According to LAK on r²SCAN geometries, a Zn atom (bonded to 4 O; 3.15 Å from the defect) at an O vacancy (charge 0; the missing O was bonded to 3 In; nearest metals In at 1.8 Å, In at 1.9 Å, In at 2.3 Å, Zn at 3.1 Å and Zn at 3.2 Å) in amorphous In-Zn oxide (In:Zn = 1:5) (remark: such values missed their lab check; a learned potential made the glass) has an electric quadrupole interaction constant C_Q(⁶⁷Zn) of -25.4 MHz. At the HSE06 (partly with r²SCAN force constants) + T-matrix and Boltzmann transport level, substitutional Ti on the Zn site in wurtzite zinc monoxide (charge state +2, free-carrier scattering neglected, defect concentration 1 × 10²⁰ cm⁻³, T = 300 K, RTA) (remark: the same calculation in r2SCAN missed its lab check on dopants that give free carriers; the defect's scattering is probably a little low) shows a 50% accumulation frequency of the lattice thermal conductivity of 1.8 THz and a MFP below which phonons contribute 50% of the lattice thermal conductivity of 190 nm. According to r²SCAN, substitutional Si on the As site in zinc-blende indium monoarsenide (space group F-43m) (in the q = -1 charge state) has a Si–In distance to the 4 nearest In neighbors of 2.57 Å. According to HSE06 on r²SCAN geometries, La on an interstitial site at the Shockley partial with a 90° angle between Burgers vector and dislocation line in Si (elemental silicon) (space group Fd-3m) (Burgers vector 1/6⟨112⟩, line along ⟨110⟩, glide plane (111), core structure: glide set, with the double-period reconstruction, one defect per 15.4 Å of line) (remark: the same calculation in r2SCAN missed its lab check) has a dislocation binding energy of the defect with charge +1, positive if attractive of 2.83 eV. At the PBE0-D3(BJ) level, the gas-phase reaction GeH2(NMe2)2 → GeH2(NMe2) + NMe2 (remark: not checked against measurements) shows a bond dissociation enthalpy (BDE) at 298 K of 276.0 kJ mol⁻¹ and an entropy of reaction at 298 K and 1 bar of 196 J/(mol K). At the ωB97X-D3(BJ) level, gaseous MoO2Cl2(OMe2) (name: dichloro(dimethyl ether)dioxomolybdenum) shows a vibrational zero-point energy of 2.517 eV. According to optB88-vdW//rev-vdW-DF2, the reaction RuO<sub>3</sub>(OH)* → RuO<sub>4</sub>* + H* on Ru/Si-terminated CsCl-type RuSi(110) (remark: the same calculation in rev-vdW-DF2 missed its lab check) has a reaction barrier measured from the adsorbed reactant of 1.50 eV. According to LDA on PBEsol geometries, vacancies created by randomly removing Lu atoms in Al<sub>2</sub>Lu (space group Fd-3m) (concentration 18% on the lutetium sublattice, 5.9 per 100 sites overall) has a Fermi-level DOS per atom of 0.51 states/(eV atom). At the r²SCAN level, F<sub>i</sub> diffusion in IrAl (space group Pm-3m) (at the top of the highest barrier on the 3D diffusion pathway, 3 Al and 2 Ir neighboring F) (remark: the real crystal is probably full of vacancies, unlike this ideal one; rough, from a coarse k-mesh) shows a relaxation volume ΔV<sub>rel</sub> of 14.9 Å^3. According to rev-vdW-DF2//r²SCAN+rVV10, the reaction Hf(OtBu)4 → Hf(OtBu)3* + OtBu* (Hf(OtBu)4 = tetrakis(tert-butoxo)hafnium) at a full inhibitor layer of 3-hexyne (bound by hexyne → C6H9* + ½ H2; 3.2 per nm²) on clean Ru(0001) (in-plane cell area 1.57 nm²) (remark: not checked against measurements; from a constrained structure, not a true saddle; the inhibitors move aside, over an unknown barrier) has an apparent activation energy relative to the separated reactants of 4.78 eV, an activation barrier relative to the adsorbed state of 5.63 eV and a change in transition-state energy on inhibition, inhibited minus uninhibited, most favourable site on each surface of 6.44 eV. According to r²SCAN+rVV10, the reaction Si-C + H2 → Si-H + H-C of one molecule with one Si-C bond in hydrogenated amorphous silicon carbide (SiC:H) with 42% H (modelled as Si40C44H60) (at one 1.88 Å bond picked as typical, with the attacked Si bonded to 1 H and 3 C, and the leaving C to 2 H and 2 Si at angles of 108°, 111° and 112° to the bond, at the transition state) (remark: the glass is a bond-switching model; other bonds change too) has a Bader charge on the attacked Si atom of 2.68 e, a leaving C Bader charge of -1.12 e, a QTAIM charge of the molecule's attacking H atom of -0.56 e and a net Bader charge on the transferring H of 0.10 e. According to ωB97M-V/SMD//B3LYP-D4, the Si–F bond-breaking reaction of Si(OH)<sub>3</sub>-F with NH<sub>3</sub> in water (3 extra explicit H2O, [etchant] = 1 M, associative pathway) (remark: this method missed its lab check; the change with temperature is unreliable) has a ΔG‡ at 80 °C (maximum rise in G from the reactants or any prior minimum) of 83.0 kJ mol⁻¹ and a decadic logarithm of the Eyring–Polanyi rate per bond in s⁻¹ at 80 °C with etchant at 1 mol dm⁻³ of 0.6. At the rev-vdW-DF2 level, CCHCHCHC on Mo(110) shows a Bader charge on the adsorbate (net) of -1.88 e, a ΔWF on adsorption, 1.12 nm² per adsorbate of -0.29 eV and a highest-frequency harmonic mode of the adsorbate of 3049 1/cm. According to RPBE on rescaled r²SCAN geometries, an unsupported 2.38-nm-thick nanosheet with (0001) faces, made of Os (osmium) (space group P6<sub>3</sub>/mmc) (11 ML thick) (remark: this method missed its lab check on elements' work functions) has a WF of 5.13 eV. At the LAK on r²SCAN geometries level, an O atom (bonded to 1 In and 2 Ga; 3.87 Å from the defect) at an O vacancy holding one H (charge +1; as H on metal; the missing O was bonded to 3 In; nearest metals In at 2.0 Å, In at 2.1 Å, In at 2.5 Å, Ga at 3.2 Å and In at 3.5 Å) in amorphous In-Ga oxide (In:Ga = 1:1) (remark: such values missed their lab check; a learned potential made the glass) shows a C_Q (e²qQ/h) of ¹⁷O of 3.64 MHz. At the r²SCAN+rVV10 level, a Cl atom (bonded to Si, and to Ti of the surface; one of 3 alike) of intact adsorbed SiHCl3 on bare TiN(100) (coverage 0.86 per nm²) (remark: at best metastable, as a reacted form is lower) shows a bond length d(Cl-Si) of 2.19 Å, an adsorbate–substrate bond distance d(Cl–Ti) of 2.67 Å and a perpendicular height above the outermost heavy atom of the adsorbate-free substrate of 2.6 Å. At the collision theory for hard spheres 5 Å across level, InF3 + AlCl3 → InClF2 + AlCl2F (gas-phase ligand exchange) (remark: not checked against measurements; no saddle was found, and the real rate may be far lower; the pair may be trapped as a complex) shows a log10 of an upper bound on the high-pressure-limit rate coefficient in cm³ molecule⁻¹ s⁻¹ at 100 °C of -9.6, a log10 of an upper bound on the high-pressure-limit rate coefficient in cm³ molecule⁻¹ s⁻¹ at 200 °C of -9.5, a log10 of an upper bound on the high-pressure-limit rate coefficient in cm³ molecule⁻¹ s⁻¹ at 300 °C of -9.5 and a log10 of an upper bound on the high-pressure-limit rate coefficient in cm³ molecule⁻¹ s⁻¹ at 400 °C of -9.5. According to r²SCAN on PBEsol geometries, a random distribution of Cl on the N sublattice of TaN (tantalum(III) nitride) (space group P-6m2) (concentration 12% on the nitrogen sublattice, 5.9 per 100 sites overall) has a Fermi-level DOS per atom of 0.25 states/(eV atom). At the r²SCAN-D4//ωB97X-D3(BJ) level, the gas-phase dissociative ionization e⁻ + BMe(PH3) → B(PH3) + CH3⁺ + 2 e⁻ (remark: not checked against measurements; a ground state's spin is unsure) shows a 0 K thermochemical limit for the reaction of 13.96 eV. According to PBEsol (partly with r²SCAN force constants) + T-matrix and Boltzmann transport, substitutional Al on the Ge site in zinc-blende GeSi (ordered structure, -1 charge state, defect concentration 1×10²⁰ cm⁻³, electron-phonon scattering neglected) (remark: the same calculation in r2SCAN missed its lab check on dopants that give free carriers; the real, disordered material conducts heat much less well) has a κ<sub>lat</sub>(200 K) of 110 W/m-K, a κ<sub>lat</sub>(400 K) of 58.2 W/m-K and a κ<sub>lat</sub>(600 K) of 39.4 W/m-K. At the r²SCAN level, C (space group Fd-3m) (in tension along [111], other stresses relaxed) shows a lateral strain in the [1-10] direction at 1% elongation of 0.0 %, a lateral strain in the [1-10] direction at 2.5% elongation of -0.1 %, a lateral strain in the [1-10] direction at 5% elongation of -0.2 %, a lateral strain in the [1-10] direction at 7.5% elongation of -0.3 %, a lateral strain in the [1-10] direction at 10% elongation of -0.4 % and a lateral strain in the [1-10] direction at 12.5% elongation of -0.5 %. At the DD-r²SCAN level, the Cl–N complex (Cl<sub>O</sub>–N<sub>O</sub>) in monoclinic gallium sesquioxide (lowest-energy configuration for each charge state) (remark: not checked against measurements) shows a lowest principal elastic dipole moment at charge 0 (positive sign: defect expands the lattice) of 14.2 eV, a median of the three elastic dipole tensor eigenvalues for the defect with charge 0 (positive when the crystal tends to expand) of 14.3 eV and a largest principal value of the elastic dipole tensor in charge state 0 (positive for lattice expansion) of 18.0 eV. At the r²SCAN level, an O atom (bonded to 1 Ga and 2 Zn; 3.58 Å from the defect) at interstitial H (charge +1; as a hydroxyl; nearest metals Zn at 2.5 Å, Zn at 2.5 Å, In at 2.8 Å, Zn at 3.4 Å and In at 3.5 Å) in low-density a-InGaZnO<sub>4</sub> (ρ = 5.53 g/cm³) (remark: such values missed their lab check; a learned potential made the glass) shows a C_Q (e²qQ/h) of ¹⁷O of 5.38 MHz and an EFG tensor asymmetry of 0.77. According to r²SCAN with HSE06 band edges, Zn in an interstitial position in wurtzite aluminium nitride (space group P6<sub>3</sub>mc) (remark: a lower state may be missing; the host's gap may be too narrow) has a transition level ε(0/2+) measured from the VBM of 3.97 eV and a transition level ε(0/2+) measured down from the CBM of 1.62 eV. When OsAl (Pm-3m) is measured, a = 3.005 Å (CsCl type). According to r²SCAN, OsAl (space group Pm-3m) has a length of lattice vector a of 2.998 Å. At the r²SCAN+rVV10//rev-vdW-DF2 level, the reaction NH2NH* → NHNH* + H* on Rh(111) (remark: not checked against measurements; the slab's lower magnetic state isn't used) shows an energy of reaction with all species adsorbed separately of 0.26 eV. At the r²SCAN+rVV10 level, the reaction [C6H6N]* + MoCp2H2 → H* + [C6H6N]MoH(C5H5)2 (MoCp2H2 = bis(cyclopentadienyl)dihydridomolybdenum) at a full inhibitor layer of aniline (bound by aniline + OH* → C6H6N* + H2O; 4.5 per nm²), less one molecule per cell, on amorphous Al<sub>2</sub>O<sub>3</sub> surface with an OH density of 7.2 nm⁻² (in-plane cell area 1.11 nm²) (remark: not checked against measurements; one patch of a glass that a learned potential made; the slab has a lower form) shows an overall reaction energy, separated reactants to separated products of 1.66 eV. According to binary-encounter-Bethe (BEB) theory on Hartree-Fock orbitals with an ωB97M-V threshold, gaseous GeMe3(OSiMe3) (name: trimethyl(trimethylsiloxy)germane) (remark: not checked against measurements) has a total electron ionization cross section at 70 eV of 24.8 Å², a total electron ionization cross section at 100 eV of 24.1 Å², a total electron ionization cross section at 200 eV of 19.0 Å², a total electron ionization cross section at 500 eV of 11.0 Å² and a total electron ionization cross section at 1000 eV of 6.66 Å². According to HSE06 (partly with r²SCAN force constants) + T-matrix and Boltzmann transport, Na on Sn's site in rutile SnO2 (space group P42/mnm) (charge -3, no free-carrier scattering, 1e20 defects/cm³) (remark: the same calculation in r2SCAN missed its lab check on dopants that give free carriers; the defect's scattering is probably a little low; the change in the bonds probably reaches beyond the atoms calculated) has a κ<sub>lat</sub> perpendicular to c at 300 K of 29.9 W/m-K and a lattice thermal conductivity along the c axis at 300 K of 40.4 W/m-K. At the B2GP-PLYP-D3(BJ)//ωB97X-D3(BJ) level, the gas-phase dissociation YH(vinyl)2 → YH(vinyl) + C2H3 (remark: not checked against measurements) shows an energy required to break the bond at T = 0 K of 3.56 eV. At the transition-state theory on HSE06-D3(BJ)//r²SCAN+rVV10 level, the reaction O-Si(OEt)3* + H2O → O-Si(OH)(OEt)2* + EtOH (co-reactant's ligand exchange; following O-H* + Si(OEt)4 → O-Si(OEt)3* + EtOH; the grafted Si is bonded to one O of the surface) on amorphous SiO<sub>2</sub> surface with an OH density of 4.1 nm⁻² (in-plane supercell area 1.45 nm²) (remark: r2SCAN+rVV10 missed its lab check on barriers; a higher saddle may lie on the way; a lower path may exist; one patch of a glass that a learned potential made) shows a log10 of the reaction rate per free site in s⁻¹ from the gas at 1 Torr and 100 °C of -7.8, a log10 of the reaction rate per free site in s⁻¹ from the gas at 1 Torr and 200 °C of -5.9, a log10 of the reaction rate per free site in s⁻¹ from the gas at 1 Torr and 300 °C of -4.7, a log10 of the reaction rate per free site in s⁻¹ from the gas at 1 Torr and 400 °C of -3.8, a log10 of the surface reaction rate constant in s⁻¹, starting from the adsorbed state, at 100 °C of -3.1 and a log10 of the surface reaction rate constant in s⁻¹, starting from the adsorbed state, at 200 °C of -0.1. At the RPBE//rev-vdW-DF2 level, the reaction cyclo[CH(SiI<sub>2</sub>)CHCHCHCH]* → (Cp)* + SiI<sub>2</sub>* on Si-terminated NiSi<sub>2</sub>(111) (remark: a reactant or product has no intact minimum) shows a reaction barrier measured from the adsorbed reactant of 1.46 eV.